Computed values

Calculations on Mo_Ti in GaTi2C MAX phase (1 in 16) with r2SCAN-L yield a DOS within ~0.4 eV of EF of 0.389 states/eV per atom.
Calculations on a (001) film of Zr3As2 (about 10 Å thick) with PBEsol yield a calculated band gap of 0.00 eV.
With PBEsol, we obtain for Mn substituting for Mo in TiNbMo (space group P3m1) (1 in 9) a substitution energy of 0.21 eV.
With r2SCAN, we obtain for Al2Ga2InB3P8 (space group No. 3) a volume of 17.4 Å³/atom.
Calculations on Ba2SiSe2S3 (space group No. 8) with r2SCAN50 (remark: doubtful: it includes the strain energy of another functional's geometry) yield an E_mix (ref. Ba2SiSe5 and Ba2SiS5, both Cm) of -19.54 meV/atom.
Calculations on the IrPTe(001) surface (space group No. 61) (12.2 Å film) with TASK yield an E_vac − E_CBM of 3.87 eV.
Calculations on Cu_Pt in Ga4PtRu2 (space group No. 139) (1 in 4) with PBEsol yield a substitution energy of 0.97 eV.
With MS-PBEl, we obtain for Ag2AuPd5 (space group No. 55) a DOS within ~0.4 eV of EF of 0.879 states/eV per atom.
Calculations on Mn_Mg in geikielite (magnesium titanate) (space group No. 148) (1 in 8) with rMS-RPBEl (remark: doubtful: it includes the strain energy of another functional's geometry) yield a substitution energy of 2.27 eV.
With r2SCAN, we obtain for Sc_Bi in anti-ThCr2Si2-type BiLa2O2 (1 in 5) a ⟨dNN⟩ (dopant site, 20-fold coordination) of 3.876 Å and a volumetric strain based on volume per atom of 4.893 %.
Calculations on Sn2SiSe4 (space group No. 8) with PBE0 yield a calculated band gap of 1.63 eV.
Calculations on the AgPd2Ca2(100) surface (space group No. 71) (8.9 Å film) with HSE12s+SOC (remark: doubtful: it includes the strain energy of another functional's geometry) yield a surface energy of 0.85 J m-2.
Calculations on BeCN2 (space group No. 119) with PET-MAD-S 1.6 (machine-learned potential) yield a lowest optical-branch frequency at the BZ center (negative for an imaginary mode) of 336.6 cm^-1.
With LDA, we obtain for the Cu2FeSc8(110) surface (space group No. 12) (8.9 Å film) a DOS within ~0.2 eV of EF of 1.260 states/eV per atom.
Calculations on a neutral In vacancy (site 2 of 3) in In3Al5PAs7 (space group Pm) (32-atom cell) with LDA (remark: doubtful: the moment doesn't fit the electron count, so bands are partly filled on this k-mesh) yield a calculated width of the largest electronic gap close to EF of 0.633 eV and a calculated ε(lowest unoccupied) − ε(highest occupied) of 0.000 eV.
Calculations on SnCuNi2 (space group No. 47) with MACE-MPA-0 (machine-learned potential) yield a G_VRH of 62.04 GPa, a Hill-averaged Young's modulus of 162.8 GPa, a frequency of the highest optical mode at Γ in the computed cell of 222.3 cm^-1, a Poisson's ratio (Hill) of 0.312, a polycrystalline longitudinal elastic wave velocity vl of 4.935 km s⁻¹ and a polycrystalline transverse sound velocity of 2.580 km s⁻¹.
Calculations on Na substituting for Zr (next to 12 Al, 3 Y and 1 Zr) in YZr3Al8 (space group P3m1) (1 in 9) with HSE06 (remark: doubtful: it includes the strain energy of another functional's geometry) yield a substitution energy of 1.50 eV.
Calculations on AgRh2Y3 (space group No. 123) with TM yield a DOS within ~0.2 eV of EF of 0.627 states/eV per atom.
Calculations on a neutral Se vacancy (site 3 of 3) in PdSe6Cl2 (space group P21/c) (36-atom cell) with HSE06 yield a calculated width of the largest electronic gap close to EF of 1.598 eV and a calculated ε(lowest unoccupied) − ε(highest occupied) of 1.598 eV.
Calculations on CoKCl3 (space group No. 194) with SCAN+rVV10 (remark: doubtful: it includes the strain energy of another functional's geometry) yield an E_form of -1.55 eV atom⁻¹.
Calculations on a neutral Al-on-Cu antisite in AgCuAl4 (space group P3m1) (24-atom cell, from the pure elements) with r2SCAN+D3(BJ) (remark: doubtful) yield an E_form of -0.32 eV.
With HSE06+D3(BJ), we obtain for In_Bi (next to 2 S and 4 Te) in Bi2Sb4STe8 (space group No. 1) (1 in 4) a calculated width of the largest electronic gap close to EF of 0.735 eV and a calculated ε(lowest unoccupied) − ε(highest occupied) of 0.735 eV.
Calculations on ThCr2Si2-type Co2SrSi2 with OFR2 (remark: doubtful: it includes the strain energy of another functional's geometry) yield an E_form of -0.54 eV atom⁻¹.
Calculations on GaAu2La2 (space group No. 127) with PET-MAD-S 1.6 (machine-learned potential) yield an E_form of -0.80 eV atom⁻¹.